a shorted capacitor of polar (Pca21) Hf0.5Zr0.5O2 (001) between W(110) electrodes (8 cation planes thick, ordered alloy, bcc W strained to fit the film, abrupt single-domain model, polarization counted from cubic fluorite, with Mo in place of the metal of the electrode's first plane at its top interface, at the top electrode) was studied in TASK on r²SCAN+rVV10 geometries (remark: the same calculation in r2SCAN+rVV10 missed its lab check; includes any change in the interface's bonding), where its change in the electron barrier on polarization switching (pointing away from the electrode minus toward it) equals 0.02 eV.
a ferroelectric Pca2_1 Hf₀.₅Zr₀.₅O₂(001) film sandwiched between Mo(110) electrodes under short-circuit conditions (8 cation planes thick, ordered alloy, bcc Mo strained to fit the film, abrupt single-domain model, polarization counted from cubic fluorite, with Y in place of all the outermost cations and 1/2 O removed for each outermost cation at its top interface, at the bottom electrode) was studied in RPBE on r²SCAN+rVV10 geometries (remark: the same calculation in r2SCAN+rVV10 missed its lab check; includes any change in the interface's bonding), where its change in the electron barrier on polarization switching (pointing away from the electrode minus toward it) equals 0.07 eV.
a shorted MFM stack of RuAl(110)/o-Hf₀.₅Zr₀.₅O₂(001) (Pca21)/RuAl(110) (8 cation planes thick, ordered alloy, CsCl-type RuAl strained to fit the film, abrupt single-domain model, polarization counted from cubic fluorite, with 1 O removed for each outermost cation at its top interface, at the bottom electrode) was studied in LDA on r²SCAN+rVV10 geometries (remark: the same calculation in r2SCAN+rVV10 missed its lab check; a band edge may be pinned at the Fermi level; includes any change in the interface's bonding), where its change in the electron barrier on polarization switching (pointing away from the electrode minus toward it) equals -0.32 eV.
(001)-oriented polar orthorhombic Hf₀.₅Zr₀.₅O₂ (space group Pca2_1) between short-circuited titanium-terminated TiN(111) electrodes (8-cation-layer ordered-alloy film, NaCl-type TiN coherently strained to it, single domain, atomically abrupt interfaces, cubic fluorite as the polarization reference) was studied in spin-polarized r²SCAN+rVV10 on geometries relaxed without spin (remark: the same calculation in r2SCAN+rVV10 missed its lab check; includes any change in the interface's bonding), where its change in the electron barrier on polarization switching (pointing away from the electrode minus toward it) equals 0.50 eV.
Within PBEsol with a finer k-mesh on r²SCAN+rVV10 geometries, a metal-ferroelectric-metal stack of (001)-oriented P4mm PbTiO₃ and Au(001) electrodes at zero bias (t = 17 cation planes, PbO termination, face-centred cubic Au electrodes at the film's in-plane lattice constant, abrupt monodomain slab) (remark: the same calculation in r2SCAN+rVV10 missed its lab check; the electrode is strained by up to 5.7%; includes any change in the interface's bonding) is found to have a change in the electron barrier on polarization switching (pointing away from the electrode minus toward it) of 1.06 eV.
Within spin-polarized r²SCAN+rVV10 on geometries relaxed without spin, a shorted MIM capacitor with a wurtzite AlN(0001) dielectric and Cr(001) electrodes (tFE = 8 cation layers, Cr (bcc) strained to the FE, abrupt interfaces, single domain) (remark: the same calculation in r2SCAN+rVV10 missed its lab check; sensitive to spin; includes any change in the interface's bonding) is found to have a change in the electron barrier on polarization switching (pointing away from the electrode minus toward it) of 0.16 eV.
the Pt(111)/Pca2_1-Hf₀.₅Zr₀.₅O₂(111)/Pt(111) junction in short circuit (6 cation planes thick, ordered alloy, fcc Pt strained to fit the film, abrupt single-domain model, polarization counted from cubic fluorite, with 1/2 N added for each outermost cation at its top interface, at the top electrode) was studied in RPBE on r²SCAN+rVV10 geometries (remark: the same calculation in r2SCAN+rVV10 missed its lab check; an electrode reconstructed; includes any change in the interface's bonding), where its change in the electron barrier on polarization switching (pointing away from the electrode minus toward it) equals 0.70 eV.
a shorted MIM capacitor with a wurtzite Al₀.₆₇Sc₀.₃₃N(0001) dielectric and Mo(110) electrodes (8 cation planes thick, ordered alloy with zigzag chains of the rarer cation, bcc Mo strained to fit the film, abrupt single-domain model, with Sc in place of all the outermost cations at its top interface, at the bottom electrode) was studied in PBEsol with a finer k-mesh on r²SCAN+rVV10 geometries (remark: the same calculation in r2SCAN+rVV10 missed its lab check; carriers spilled into the film in r2SCAN+rVV10, so barriers and fields reflect a pinned band edge, not the interface; includes any change in the interface's bonding), where its change in the electron barrier on polarization switching (pointing away from the electrode minus toward it) equals -0.56 eV.
Within TASK on r²SCAN+rVV10 geometries, (001)-oriented polar orthorhombic ZrO₂ (space group Pca2_1) between short-circuited boron-terminated ZrB₂(0001) electrodes (single-domain film of 8 cation layers, sharp interfaces, ZrB₂ (AlB₂ structure) strained to the film lattice, P relative to cubic fluorite) (remark: the same calculation in r2SCAN+rVV10 missed its lab check; includes any change in the interface's bonding) is found to have a change in the electron barrier on polarization switching (pointing away from the electrode minus toward it) of -0.53 eV.
Within PBEsol on r²SCAN+rVV10 geometries, a shorted capacitor of wurtzite Al0.86B0.14N (0001) between V-ended VN(111) electrodes (8 cation planes thick, ordered alloy with zigzag chains of the rarer cation, rock-salt VN strained to fit the film, single domain) (remark: the same calculation in r2SCAN+rVV10 missed its lab check; an interface reacted; sensitive to spin; includes any change in the interface's bonding) is found to have a change in the electron barrier on polarization switching (pointing away from the electrode minus toward it) of -0.21 eV.
Within spin-polarized r²SCAN+rVV10 on geometries relaxed without spin, (001)-oriented polar orthorhombic ZrO₂ (space group Pca2_1) between short-circuited molybdenum-terminated MoN(0001) electrodes (single-domain film of 8 cation layers, sharp interfaces, MoN (NiAs structure) strained to the film lattice, P relative to cubic fluorite) (remark: the same calculation in r2SCAN+rVV10 missed its lab check; the electrode is strained by up to 7.6%; includes any change in the interface's bonding) is found to have a change in the electron barrier on polarization switching (pointing away from the electrode minus toward it) of -0.87 eV.
the Ru(0001)/w-AlN(0001)/Ru(0001) junction in short circuit (8 cation planes thick, hcp Ru strained to fit the film, abrupt single-domain model, with 1/3 N removed for each outermost cation at its top interface, at the bottom electrode) was studied in PBEsol with a finer k-mesh on r²SCAN+rVV10 geometries (remark: the same calculation in r2SCAN+rVV10 missed its lab check; a band edge may be pinned at the Fermi level; includes any change in the interface's bonding), where its change in the electron barrier on polarization switching (pointing away from the electrode minus toward it) equals -0.21 eV.
Within PBEsol on r²SCAN+rVV10 geometries, a shorted capacitor of wurtzite Al0.67Sc0.33N (0001) between Pt(111) electrodes (8 cation planes thick, ordered alloy with zigzag chains of the rarer cation, fcc Pt strained to fit the film, abrupt single-domain model, with Al in place of the metal of the electrode's first plane at its top interface, at the top electrode) (remark: the same calculation in r2SCAN+rVV10 missed its lab check; an electrode reconstructed; includes any change in the interface's bonding) is found to have a change in the electron barrier on polarization switching (pointing away from the electrode minus toward it) of 0.71 eV.
(001)-oriented polar orthorhombic Hf₀.₅Zr₀.₅O₂ (space group Pca2_1) between short-circuited oxygen-terminated RuO₂(100) electrodes (8 cation planes thick, ordered alloy, rutile RuO2 strained to fit the film, abrupt single-domain model, polarization counted from cubic fluorite, with 1/2 H added for each outermost cation at its top interface, at the bottom electrode) was studied in TASK on r²SCAN+rVV10 geometries (remark: the same calculation in r2SCAN+rVV10 missed its lab check; an electrode reconstructed; sensitive to spin; includes any change in the interface's bonding), where its change in the electron barrier on polarization switching (pointing away from the electrode minus toward it) equals 1.75 eV.
a short-circuited metal-ferroelectric-metal stack of orthorhombic Pca2_1 Hf₀.₅Zr₀.₅O₂(001) with NiO₂-terminated LaNiO₃(001) on both sides (8 cation planes thick, ordered alloy, cubic perovskite LaNiO3 strained to fit the film, abrupt single-domain model, polarization counted from cubic fluorite) was studied in PBEsol with a finer k-mesh on r²SCAN+rVV10 geometries (remark: the same calculation in r2SCAN+rVV10 missed its lab check; the electrode is strained by up to 6.2%; an electrode reconstructed; a band edge is near the Fermi level in r2SCAN+rVV10, so carriers may spill into the film; includes any change in the interface's bonding), where its change in the electron barrier on polarization switching (pointing away from the electrode minus toward it) equals 0.01 eV.
a shorted capacitor of polar (Pca21) Hf0.5Zr0.5O2 (111) between Rh(111) electrodes (6 cation planes thick, ordered alloy, fcc Rh strained to fit the film, abrupt single-domain model, polarization counted from cubic fluorite, with 1/2 O removed and 1/2 F added for each outermost cation at its top interface, at the top electrode) was studied in RPBE on r²SCAN+rVV10 geometries (remark: the same calculation in r2SCAN+rVV10 missed its lab check; includes any change in the interface's bonding), where its change in the electron barrier on polarization switching (pointing away from the electrode minus toward it) equals -0.23 eV.